DFT results

At the r2SCAN+rVV10 level, potassium pentafluorodistannate(II) (space group P-1, #2) shows a net magnetic moment of 0.0 μB per atom.
At the r2SCAN level, BaPdSb (space group P6₃/mmc, #194) shows a net magnetic moment of 0.0 μB per atom.
At the r2SCAN level, H₄La₂MgO₂ (space group I4/mmm, #139) shows a net magnetic moment of 0.0 μB per atom.
According to r2SCAN+rVV10, BO₆TaZr (space group R3, #146) has a net magnetic moment of 0.0 μB per atom.
At the PBEsol level, Na2LiBiO4 (space group P2/m) shows a net magnetic moment of 0.0 μB per atom.
At the BEEF-vdW level, BaH₃Pd (space group Pm-3m, #221) shows a net magnetic moment of 0.0 μB per atom.
According to r2SCAN, Tc5Pt4B3 (space group P3m1) has a net magnetic moment of 0.0 μB per atom.
At the rev-vdW-DF2 level, NSr₃ (space group P6₃/mcm, #193) shows a net magnetic moment of 0.0 μB per atom.
According to r2SCAN, SrPbB8O14 (space group Pm) has a net magnetic moment of 0.0 μB per atom.
At the PBEsol level, IrSnTh (space group P-62m, #189) shows a net magnetic moment of 0.0 μB per atom.
According to r2SCAN, Ni₄P₇Si (space group P1, #1) (remark: the magnetic order is undecided) has a net magnetic moment of 0.1 μB per atom.
According to r2SCAN, Be₃CuPtZn (space group R3m, #160) has a net magnetic moment of 0.0 μB per atom.